{"formula": "Ta2CuAl5", "sg": "P4/mmm", "xc": "DFT-PBEsol", "density of states within about 0.2 eV of the Fermi level [states/eV per atom]": 0.517, "shear modulus (Hill average) [GPa]": 84.96, "Young's modulus (Hill average) [GPa]": 212.3, "elastic constant C11 [GPa]": 210.4, "elastic constant C12 [GPa]": 140.3, "elastic constant C13 [GPa]": 78.33}